CaBaAs2O7 in P-1 by r²SCAN (remark: without LO-TO splitting) => highest optical phonon frequency at Γ 892 cm^-1